LaNiAg (No. 63); r2SCAN; width of hyperbolic range 0.00 eV; mean interband ε2 from 800 to 2500 nm 32
YCuAu4Ga2 (R-3m); r2SCAN; width of hyperbolic range 0.00 eV; mean interband ε2 from 800 to 2500 nm 46
LaPt2CuZn (I-4m2); r2SCAN; width of hyperbolic range 0.00 eV; mean interband ε2 from 800 to 2500 nm 38
Y<sub>5</sub>RuAg<sub>2</sub> (No. 55); r2SCAN; width of hyperbolic range 0.00 eV; mean interband ε2 from 800 to 2500 nm 33
Pt<sub>2</sub>Ga<sub>2</sub>Bi (No. 139); r2SCAN; width of hyperbolic range 0.00 eV; mean interband ε2 from 800 to 2500 nm 41
CaAu<sub>4</sub>Al<sub>8</sub>Si (No. 99); r2SCAN; width of hyperbolic range 0.00 eV; mean interband ε2 from 800 to 2500 nm 38
CaY<sub>3</sub>Mg<sub>4</sub> (No. 123); r2SCAN; width of hyperbolic range 0.00 eV; mean interband ε2 from 800 to 2500 nm 24
MgGe<sub>2</sub> (No. 166); r2SCAN; width of hyperbolic range 0.14 eV; mean interband ε2 from 800 to 2500 nm 5.2
Au3GaAl (Pmmn); r2SCAN; width of hyperbolic range 0.00 eV; mean interband ε2 from 800 to 2500 nm 42
Ba<sub>2</sub>Pt<sub>4</sub>Zn<sub>3</sub>In (No. 115); r2SCAN; width of hyperbolic range 0.00 eV; mean interband ε2 from 800 to 2500 nm 33
Mg<sub>2</sub>RhIn<sub>3</sub> (No. 51); r2SCAN; width of hyperbolic range 0.00 eV; mean interband ε2 from 800 to 2500 nm 34
LaRuGa<sub>4</sub> (No. 63); r2SCAN; width of hyperbolic range 0.00 eV; mean interband ε2 from 800 to 2500 nm 46
VMo<sub>2</sub> (No. 63); r2SCAN; width of hyperbolic range 0.00 eV; mean interband ε2 from 800 to 2500 nm 40
Mg<sub>6</sub>Rh<sub>2</sub>Pt (No. 136); r2SCAN; width of hyperbolic range 0.00 eV; mean interband ε2 from 800 to 2500 nm 37
La<sub>4</sub>PSe<sub>3</sub> (No. 65); r2SCAN+rVV10; width of hyperbolic range 0.00 eV; mean interband ε2 from 800 to 2500 nm 8.2
Zr<sub>6</sub>GaBi<sub>2</sub> (No. 189); r2SCAN; width of hyperbolic range 0.00 eV; mean interband ε2 from 800 to 2500 nm 34